thallium protactinium vanadium selenide (Tl$_{3}$PaV$_{2}$Se$_{6}$) [C2/m] / r2SCAN+rVV10 / net magnetic moment: 0.00 μB per atom
LiNbO3-type LiOsO$_{3}$ [R3c] / r2SCAN / net magnetic moment: 0.00 μB per atom
Mn-Pd-Ag compound MnPd$_{4}$Ag [Pmmm] / r2SCAN / net magnetic moment: 0.00 μB per atom
Fe-Ni compound FeNi$_{5}$ [Cmmm] / r2SCAN / net magnetic moment: 1.11 μB per atom
strontium chromium selenide (SrCr$_{4}$Se$_{8}$) [R$\bar{3}$m] / r2SCAN+rVV10 / net magnetic moment: 0.81 μB per atom
Ti-Nb-V-W compound TiNbVW [F$\bar{4}$3m] / r2SCAN / net magnetic moment: 0.63 μB per atom
Sr-Ni-Au compound Sr$_{2}$Ni$_{2}$Au [Immm] / r2SCAN / net magnetic moment: 0.02 μB per atom
strontium neptunium iridium oxide (SrNpIrO$_{6}$) [P$\bar{3}$1c] / r2SCAN+U / net magnetic moment: 0.00 μB per atom
cesium lithium uranium chloride (CsLiUCl$_{6}$) [P312] / r2SCAN+U / net magnetic moment: 0.22 μB per atom
Ti$_{2}$MnFeIr$_{2}$Ga$_{2}$ [P$\bar{4}$m2] / r2SCAN / net magnetic moment: 0.40 μB per atom
ZrPd3Zn2 [P4/mmm] / r2SCAN / net magnetic moment: 0.00 μB per atom
francium copper chloride (FrCuCl$_{4}$) [C2/c] / r2SCAN+rVV10 / net magnetic moment: 0.00 μB per atom
cesium potassium magnesium fluoride (Cs$_{4}$KMg$_{3}$F$_{12}$) [Im$\bar{3}$m] / r2SCAN / net magnetic moment: 0.05 μB per atom
vanadium manganese iron germanide (VMnFeGe) [F$\bar{4}$3m] / r2SCAN / net magnetic moment: 0.00 μB per atom
rubidium potassium niobium fluoride (RbKNbF$_{6}$) [P$\bar{3}$1c] / r2SCAN / net magnetic moment: 0.11 μB per atom
ytterbium iron germanide (YbFeGe) [C2/m] / r2SCAN / net magnetic moment: 0.00 μB per atom